Formula; Symmetry; Case; Method; Remark; Surface formation energy [J/m2]
(11-20) rhombohedral LiGeSi surface; R3m; 7.7 Å film; r2SCAN+D3(BJ)-ATM; doubtful: it includes the strain energy of another functional's geometry; 0.86
(100) orthorhombic InGaAsSb surface; Pmm2; 15.3 Å film; PBE; -; 0.38
PdNiSi2; P21/m; (010) surface, 3.4 Å film; PBE; -; 1.44
sinoite (disilicon dinitride oxide); -; (110) surface, 14.1 Å film; PBEsol; -; 1.93
(11-20) rhombohedral HfZrSe4 surface; R-3m; 7.5 Å film; PBE; -; 0.27
In2NP; P3m1; (11-20) surface, 9.5 Å film; PBE; -; 0.41
pyrite-type PtSb2; Pa-3; (001) surface, 6.5 Å film; r2SCAN; doubtful: it includes the strain energy of another functional's geometry; 0.75
(100) orthorhombic Cd2Zn3Se4Te surface; Imm2; 8.5 Å film; LAK; doubtful: it includes the strain energy of another functional's geometry; 0.35